DFT results

1. amorphous InGaZnO4 of low density (5.24 g/cm³), O atom (bonded to 1 In, 1 Ga and 1 Zn; 2.68 Å from the defect) at an O vacancy (charge +2; the missing O was bonded to 1 In and 2 Ga; nearest metals Ga at 1.9 Å, Ga at 2.2 Å, In at 2.7 Å, Ga at 3.2 Å and Zn at 3.5 Å): r2SCAN meta-GGA (remark: such values missed their lab check; a learned potential made the glass) ¹⁷O quadrupole coupling constant (C_Q) 5.34 MHz, quadrupole asymmetry parameter η 0.69
2. the reaction Ti(N(CH3)2)(NH3)* → Ti(N(CH3)2)* + NH3* on N/Ti-terminated TiN(100): RPBE//rev-vdW-DF2 (remark: this method puts whole depositions too far uphill) reaction energy with each species adsorbed separately 0.42 eV
3. Al(C2H5)3 on RuAl(100) with Al termination and an O precoverage of 15.8 per nm², supercell area of 1.07 nm²: r²SCAN+rVV10//rev-vdW-DF2 (remark: the same calculation in rev-vdW-DF2 missed its lab check on clean surfaces; the surface itself rearranges; an adsorbed state may be short-lived; it may split as it lands; may include a further rebuilding of the surface) ΔE_ads (negative for stable adsorption) -2.29 eV, change in adsorption energy relative to the clean surface (positive = weaker binding) -0.40 eV
4. bare Ru(0001) surface versus an amorphous Si3N4 surface with 4.3 NH2 per nm² and 4.3 NH per nm², initial uptake of bis(2,4-dimethylpentadienyl)ruthenium after the inhibitor bis(dimethylamino)dimethylsilane (100 Pa; a full layer wherever it stays), precursor partial pressure 10 Pa: transition-state theory on optB88-vdW//r²SCAN+rVV10 (no better than guessing on published processes) (remark: r2SCAN+rVV10 missed its lab check on sticking probabilities; first steps on ideal surfaces, not a film's selectivity; one patch of a glass that a learned potential made; the slab has a lower form; this approach missed its lab check on selectivity; uptake on Ru(0001) may be too high) log10 uptake rate on Ru(0001) minus log10 uptake rate on Si3N4 at 150 °C -8.5, log10 uptake rate on Ru(0001) minus log10 uptake rate on Si3N4 at 250 °C -8.5, log10 uptake rate on Ru(0001) minus log10 uptake rate on Si3N4 at 350 °C -8.2
5. gaseous LaCp2⁺, singlet, cation of: bis(cyclopentadienyl)lanthanum: ωB97X-D3(BJ) Hirshfeld atomic charge of La 0.98 e, Hirshfeld group charge q(Cp) per ligand 0.01 e
6. clean tungsten (110) surface, reaction Mo(NtBu)2(NMe2)2 → Mo(NtBu)(NMe2)2* + NtBu* (Mo(NtBu)2(NMe2)2 = bis(tert-butylimido)bis(dimethylamido)molybdenum) at a full inhibitor layer of acetylacetone (enol) (bound by Hacac → C5H7O2* + ½ H2; 2.7 per nm²), surface cell area 1.48 nm², p = 10 Pa: transition-state theory on rev-vdW-DF2//r²SCAN+rVV10 (remark: not checked against measurements; from a constrained structure, not a true saddle; with estimated vibrations) log10 k_fwd (k_fwd in s⁻¹, adsorbed reactant) at 250 °C -72.6
7. α-quartz silicon(IV) oxide (P3_221), C dopant on an O site (C_{O}), total magnetic moment 1 μB for q = +1 and 2 μB for q = 0, metastable configuration at q = +1: HSE06 + one-dimensional multiphonon theory (remark: one charge is never the lowest (negative U); such values missed their lab check badly, and real capture can be far faster) hole capture cross section by direct multiphonon emission at 300 K for the defect in charge state 0 1.8e-16 cm², hole capture cross section by direct multiphonon emission at 150 K for the defect in charge state 0 2.4e-16 cm², hole capture cross section by direct multiphonon emission at 450 K for the defect in charge state 0 1.6e-16 cm², direct multiphonon hole capture coefficient at 300 K for the defect in charge state 0 1e-09 cm³/s, E_a(σ_p) near 300 K, q = 0 before capture -0.01 eV
8. clean ruthenium (0001) surface, (1-ethyl-1,4-cyclohexadiene)(ethylbenzene)ruthenium adsorbed, surface cell area 1.01 nm², p = 10 Pa: transition-state theory on optB88-vdW//r²SCAN+rVV10 (remark: not checked against measurements; crowded by its periodic images; the adsorbed molecule has a nearly broken bond) log₁₀ of the equilibrium fractional surface coverage of the undissociated molecule at 250 °C, reactions excluded 0.0
9. ReO3Me adsorbed on bare Cu(111), associative (non-dissociative) adsorption at 1.14 nm⁻²: vdW-DF2 (remark: the same calculation in r2SCAN+rVV10 missed its lab check) binding energy to the surface (negative if bound) -0.17 eV
10. porous organosilica glass (SiCOH) with Me/Si = 2/3 (simulation cell: Si27C18O45H54), reaction Si-O + HF → Si-F + H-O of one molecule with one Si-O bond, at the saddle point, single site chosen for low TS energy (bond length 1.62 Å, attacked Si bound to 3 O and 1 C, leaving O bound to 2 Si at 136° to the reacting bond): r²SCAN+rVV10 (remark: the glass is a bond-switching model; the highest of 2 saddles) Bader effective charge of the Si being attacked 3.14 e, QTAIM charge of the leaving O atom -1.57 e, partial charge (Bader) on the molecule's F -0.82 e, AIM charge on the hydrogen atom being transferred 0.70 e
11. C substituting for one Co atom at a depth of 0.1 Å in Co/Si-terminated CoSi(100), C shifts off the site during geometry optimization: r²SCAN+rVV10 on rescaled rev-vdW-DF2 geometries (remark: the same calculation in rev-vdW-DF2 missed its lab check on pure metals; the slab may have a lower magnetic state; the clean slab may be magnetic) reaction energy for replacing one Co with C, consuming CH4(g) and forming 2 H2(g) and ferromagnetic Co(s) 3.56 eV
12. niobium nickel germanide (NbNiGe) (Pnma), structure optimized with r2SCAN, axes chosen so that c > a > b: HSE06 + Boltzmann transport with a constant mean free path (remark: the same calculation in r2SCAN missed its lab check; so anisotropic that a polycrystal's value can lie far from the mean) low-field ordinary Hall constant at 295 K for a field applied along the a direction (positive if hole-like) -1.86 ×10⁻¹⁰ m³/C, low-field Hall coefficient R_0 for H ∥ b at T = 295 K 3.31 ×10⁻¹⁰ m³/C, R_H (ordinary, B → 0, B ∥ c, T = 295 K, negative if electron-like) -0.159 ×10⁻¹⁰ m³/C, low-field ordinary Hall constant at 295 K, averaged over field directions (positive if hole-like) 0.430 ×10⁻¹⁰ m³/C
13. adsorbate-free anatase TiO2(101), ordered monolayer of the phosphonic acid C11H25O3P (R-PO(OH)2 → RPO3H* + H*, R = undecyl, H* on a surface anion), Γ = 5.17 molecules nm⁻², 2/cell: rev-vdW-DF2 (remark: this kind of calculation missed its lab check; such tilts were far too large; protons moved, so the layer isn't quite the equation's product) mean θ_tilt (tail axis to surface normal) 24 deg
14. In-Ga-Zn oxide (amorphous, 1:1:4 metal atomic ratio), O atom (bonded to 2 In and 2 Zn; to 2 In and 1 Zn without the defect; 3.97 Å from the defect) at an O vacancy holding two H (charge +2; as one H on metal and a hydroxyl; the missing O was bonded to 2 Ga and 1 Zn; nearest metals Ga at 1.8 Å, Zn at 1.9 Å, Ga at 2.0 Å, Ga at 3.2 Å and Ga at 3.4 Å): r2SCAN meta-GGA (remark: not checked against measurements; a learned potential made the glass; without the cell's charged background, about 0.2 eV higher per unit of positive charge; with the core hole its sign may differ) initial-state contribution to the O 1s binding energy shift from the average over O atoms in the defect-free film 0.32 eV, defect-induced initial-state shift in the O 1s binding energy of the same atom -0.01 eV
15. AlN (wurtzite), Be content 16.7% and Ti content 16.7% of cation sites, zero pressure, one Al32Be8Ti8N48 SQS: r²SCAN+rVV10 average volume per cation 20.42 Å^3, ratio of the c to the a lattice parameter 1.567, ū (cell-averaged internal parameter) 0.3869
16. substrate-free HfO2 film 6 cation layers thick, cut parallel to the (100) plane of the monoclinic P21/c crystal, adsorbate density 1 NH3/27 Å² on each face: HSE06 on r²SCAN+rVV10 geometries (remark: not checked against measurements; sensitive to the arrangement of H; the k-mesh can miss a band edge) E_vac − E_VBM averaged over both surfaces 6.14 eV, mean electron affinity of the two faces 0.97 eV, theoretical VBM–CBM gap (counting any surface states) 5.17 eV
17. isolated system of one neutral helium atom and one neutral selenium atom, pair energy minus the sum of the isolated-atom energies, lowest state found: scalar-relativistic PBE0 (remark: not checked against measurements) potential energy of interaction with the atoms 0.3 Å apart 568.8 eV, potential energy of interaction with the atoms 0.35 Å apart 397.5 eV, potential energy of interaction with the atoms 0.4 Å apart 289.9 eV, potential energy of interaction with the atoms 0.45 Å apart 217.2 eV, potential energy of interaction with the atoms 0.5 Å apart 164.9 eV, potential energy of interaction with the atoms 0.6 Å apart 95.98 eV
18. reaction CH3CH* + O* → CH3C* + OH* on the Mo(110) surface: RPBE//rev-vdW-DF2 (remark: not checked against measurements) reaction energy with each species adsorbed separately 0.26 eV
19. zinc blende carborundum, C interstitial (C_{i}), 3C polytype, charge 0, spin 1, about D2d symmetry, nucleus: Si with 4 C at 1.88 to 1.90 Å, 3.05 Å from the atom with the most spin, mean of 4 alike: r²SCAN on HSE06 geometries spin-up minus spin-down electron count in the atom's Voronoi cell 0.001 electrons
20. reaction Rh(EtCp)(cod)(g) + 15/2 N2H4(g) → Rh(s) + 15 HCN(g) + 18 H2(g), cod: 1,5-cyclooctadiene: ωB97M-V with measured sublimation enthalpies (remark: this method missed its lab check) enthalpy change of the reaction at 298 K 13.30 eV
21. rutile-type TiO2 with 2 substitutional Al on the Ti sublattice and 1 vacancy on the O sublattice per 8-formula-unit cell, (001) epilayer, +1% biaxial strain, most stable atomic arrangement identified, sp. gr. Cm: DD-PBE0 on r²SCAN+rVV10 geometries (remark: not checked against measurements) theoretical VBM–CBM gap 3.79 eV
22. the gas-phase reaction SiH3CH2CHCH2 → CH2CHCH2 + SiH3: a collision-limit estimate on r²SCAN-D4//PBE0-D3(BJ) with Lindemann falloff (remark: not checked against measurements) lg(k_upper / s⁻¹) at 300 °C, 100 Pa of N2 -6.1
23. the gas-phase dissociative electron attachment e⁻ + CoO(OH) → CoO + OH⁻: CCSD(T)//ωB97X-D3(BJ) (remark: not checked against measurements; some of this molecule's thresholds have a large triples correction) minimum energy thermochemically required for the reaction at 0 K 2.19 eV
24. isolated system of one neutral carbon atom and one neutral tin atom, energetically lowest electronic state obtained: scalar-relativistic r²SCAN energy of the next electron configuration found above the lowest at 1.5 Å separation 0.54 eV, energy of the next electron configuration found above the lowest at 1.6 Å separation 0.07 eV, energy of the next electron configuration found above the lowest at 1.8 Å separation 0.93 eV